DFT results

the Mg-Hf-Zn compound Mg14HfZn (Amm2, #38) was studied in DFT-r2SCAN, where its Bader partial charge averaged over Mg sites equals 0.50 e. C12H12CoN4O4 (C2/c) was studied in r2SCAN+rVV10, where its Bader partial charge averaged over Co sites equals 1.40 e, its Bader partial charge averaged over O sites equals -1.25 e and its Bader partial charge averaged over N sites equals -1.33 e. CeCu2O2Se2Y (P4mm, #99) was studied in DFT-r2SCAN, where its Bader partial charge averaged over Ce sites equals 2.00 e, its Bader partial charge averaged over Y sites equals 2.16 e, its Bader partial charge averaged over Cu sites equals 0.35 e, its Bader partial charge averaged over O sites equals -1.37 e and its Bader partial charge averaged over Se sites equals -1.06 e. PaOBr (P2/m) was studied in r2SCAN+rVV10, where its Bader partial charge averaged over Pa sites equals 2.06 e, its Bader partial charge averaged over O sites equals -1.40 e and its Bader partial charge averaged over Br sites equals -0.67 e. Within r2SCAN+rVV10, (O2)RhF5 (C2/m) is found to have a Bader partial charge averaged over Rh sites of 2.20 e, a Bader partial charge averaged over O sites of 0.16 e and a Bader partial charge averaged over F sites of -0.50 e. the Ca-Mg-Bi compound CaMg14Bi (Amm2, #38) was studied in DFT-r2SCAN, where its Bader partial charge averaged over Mg sites equals 0.08 e. C20H14I2N4O2 (P-1, #2) was studied in r2SCAN+rVV10, where its Bader partial charge averaged over H sites equals 0.12 e. the Co-Ru-Sn compound CoRuSn4 (I422, #97) was studied in DFT-r2SCAN, where its Bader partial charge averaged over Co sites equals -0.20 e, its Bader partial charge averaged over Ru sites equals -0.75 e and its Bader partial charge averaged over Sn sites equals 0.24 e. Within r2SCAN+rVV10, C9H7FO2S (P-1, #2) is found to have a Bader partial charge averaged over C sites of 0.01 e and a Bader partial charge averaged over H sites of 0.11 e. the Sr-Ni-Al compound Sr2Ni3Al9 (C2/c, #15) was studied in DFT-r2SCAN, where its Bader partial charge averaged over Ni sites equals -2.61 e. Within DFT-r2SCAN, the Ni-Pt compound Ni3Pt2 (R-3m, #166) is found to have a Bader partial charge averaged over Ni sites of 0.24 e and a Bader partial charge averaged over Pt sites of -0.36 e. Within r2SCAN+rVV10, K3Sc2NpSe6 (potassium scandium neptunium selenide) (C2/m, #12) is found to have a Bader partial charge averaged over K sites of 0.79 e, a Bader partial charge averaged over Sc sites of 1.82 e, a Bader partial charge averaged over Np sites of 1.80 e and a Bader partial charge averaged over Se sites of -1.30 e.